DFT results

Within ωB97M-V/SMD//B3LYP-D4, the intermediate on the aqueous H2O2 oxidation pathway for the Ge-Sn bond of the GeH2(OH)-SnH3 cluster representing GeSn (3 further explicit waters, etchant at 1 mol/L, multistep oxidation; at this point: adduct) is found to have a Wiberg bond index of the Ge–Sn bond to the leaving group of 0.92, an intrinsic atomic orbital (IAO) charge on the Ge center of 0.59 e and an IAO-derived partial atomic charge on the Sn being displaced of 0.49 e.

An unsupported nanowire of diameter 0.79 nm with its axis along [110], made of TaC (tantalum monocarbide) (Fm-3m) (14 atoms per unit cell, composition Ta7C7) was studied in r²SCAN (remark: magnetic here, unlike the bulk, perhaps spuriously; functionals differ widely on its moments; another spin state competes), where its density of states at the Fermi level equals 0.449 states/(eV atom).

Ge on Zn's site in zinc-blende ZnSe (F-43m) (charge +2, no free-carrier scattering, 1e20 defects/cm³, 300 K, relaxation-time approximation) was studied in HSE06 (partly with r²SCAN force constants) + T-matrix and Boltzmann transport (remark: the same calculation in r2SCAN missed its lab check on dopants that give free carriers; the defect's scattering is probably a little low; the change in the bonds probably reaches beyond the atoms calculated), where its frequency below which phonons carry 50% of the heat equals 1.2 THz and its Λph at 50% cumulative κph equals 150 nm.

Within r²SCAN+rVV10//rev-vdW-DF2, hydrogen loss from adsorbed Si3H8 (Si3H8* → SiH3SiHSiH3* + H*) on the Si-terminated C54-TiSi2(111) slab carrying 3.7 preadsorbed N(CH3)2/nm² (lateral cell area: 1.36 nm²) (remark: the same calculation in rev-vdW-DF2 missed its lab check on clean surfaces' barriers; the layer rearranges into a higher form than its reference, and a lower one may exist; it binds differently on the clean surface; the clean surface's value is doubtful) is found to have a transition-state destabilization relative to the clean surface, both energies referenced to the gas (positive = less stable) of 0.89 eV.